Computed values

r²SCAN+rVV10 gives MnZrGe [Pnma] a net magnetic moment of 0.00 μB/atom. PET-MAD, by classical dynamics at 300 K gives Sc6CN2 [C2/m] (temperature: 1600) a linear thermal expansion at 300 K in dynamics under a universal potential of 9.7 10⁻⁶/K. r²SCAN+rVV10 gives AuAsSe [Pnma] a volume of 24.5 Å³/atom. DFT (r2SCAN) predicts that Pt7Rh16Mn [Cm] has a bulk modulus of 268 GPa. RPBE predicts that a (21-30) slab of NiAs-type SnPt has a work function of 4.39 eV. DFT (r2SCAN) gives Be2AgTi2 [P4/mbm] (nonmagnetic calculation) a volume of 13.4 Å³/atom. DFT (r2SCAN) predicts that Ir19Y5P12 [P-62m] has a density of 13.56 g/cm³, an energy above competing phases of 18 meV/atom, a cohesive energy of 6.35 eV/atom and a states at Fermi level of 0.36 per eV per atom. DD-r²SCANH with spin-orbit coupling gives Al5Sb3Te3 [Pmm2] a calculated band gap of 1.69 eV. DFT (r2SCAN) predicts that a (10-12) slab of Au3CaLi2 [P6_3/mmc] has a work function of 3.00 eV. DFT (r2SCAN) gives a (11-22) slab of Zr5Si3B [P6_3/mcm] a surface energy of 1.97 J/m2. G0W0@r²SCAN (with r²SCAN's spin-orbit coupling added) gives Ba2Sn [Pnma] a calculated least direct gap by G0W0 with spin-orbit coupling of 0.41 eV and a calculated excess of the least direct gap over the band gap by G0W0 with spin-orbit coupling of 0.00 eV. the study of adsorption in BEEF-vdW (on RPBE's structures) predicts that a (10-10) slab of Sn3Zr5B [P6_3/mcm] has a spread of the adsorption energy of H over BEEF-vdW's ensemble of 0.08 eV, a spread of the adsorption energy of OH over BEEF-vdW's ensemble of 0.30 eV and a spread of the adsorption energy of H less that of OH over BEEF-vdW's ensemble of 0.24 eV. r²SCAN+rVV10 predicts that AgNd2KS4 [Cmcm] (remark: 4f levels left out) has a calculated band gap of 1.52 eV. DFT (r2SCAN) gives a (10-12) slab of Nd3P2Te [P-3m1] a surface energy of 0.67 J/m2. r²SCAN+rVV10 predicts that HfSb [P2_13] has a formation energy of -0.65 eV/atom. r²SCAN+U+rVV10 predicts that beta-CrPO4 has a bulk modulus of 138 GPa.